Calculated properties

FeMo6Ta5 [Immm, no. 71] (element: Fe) was studied in r2SCAN, contact part, where its Fermi contact hyperfine field at Fe equals 5.0 T.